Calculations on the (11-20) surface of SrYPt2P2 (P-3m1) (8.2 Å film) with HSE06 yield a work function Φ of 4.04 eV.
Calculations on VPt$_{7}$(100) (I4/mmm) (film thickness 3.9 Å) with PBEsol yield a work function Φ of 5.70 eV.
With r2SCAN, we obtain for the (001) surface of Ta4Nb (I4/m) (6.6 Å film) a work function Φ of 3.79 eV.
With AM05, we obtain for the (11-20) surface of Ni2Cu2Al3 (R3m) (4.0 Å film) a work function Φ of 4.12 eV.
Calculations on Ti$_{3}$Au$_{4}$Al(100) (I4/mmm) (film thickness 11.0 Å) with r2SCAN (remark: doubtful) yield a work function Φ of 4.18 eV.
With SG4, we obtain for Zr$_{5}$Te$_{4}$(101) (I4/m) (film thickness 14.3 Å) a work function Φ of 3.35 eV.
With HSE06, we obtain for a (001)-oriented slab of Mg$_{2}$Zr$_{2}$Zn (thickness ≈ 10 Å, indices referred to the ordered cell, Hg substituted for the outermost Mg) a work function Φ of 3.86 eV.
With PBEsol, we obtain for AuCu$_{5}$(100) (Cmmm) (film thickness 7.3 Å) (remark: doubtful: the k-mesh, or the interpolation on it, may be too coarse) a work function Φ of 4.79 eV.
With PBEsol, we obtain for Mn$_{2}$GaGe(100) (I4mm) (film thickness 4.1 Å) (remark: doubtful) a work function Φ of 4.26 eV.
Calculations on Hf$_{2}$WTiO$_{8}$(010) (Immm) (film thickness 10.0 Å) with HSE06 yield a work function Φ of 5.13 eV.
With LDA, we obtain for V$_{7}$Si(100) (I4/mmm) (film thickness 4.2 Å) a work function Φ of 4.82 eV.
With PBEsol, we obtain for the (100) surface of Zr2RuGe2 (P4/mbm) (6.4 Å film) a work function Φ of 4.06 eV.
Calculations on WPt$_{2}$(001) (Cmcm) (film thickness 6.8 Å) with HSE03 yield a work function Φ of 5.33 eV.
With HSE06, we obtain for a (101)-oriented slab of SrNi$_{2}$Ga$_{2}$ (thickness ≈ 12 Å, indices referred to the ordered cell, In substituted for the outermost Ga) a work function Φ of 3.90 eV.
With HISS, we obtain for an isolated sheet of TaSn$_{3}$S$_{6}$Se$_{2}$ (Pm) (1 monolayer) (remark: doubtful) a work function Φ of 5.47 eV.
With GAM, we obtain for Mg$_{4}$Pt$_{3}$(0001) (R$\bar{3}$m) (film thickness 7.1 Å) a work function Φ of 3.17 eV.